compound; space group; functional; net magnetic moment μ [μ_B/atom]
VCu3; Pm-3m; LDA; 0.70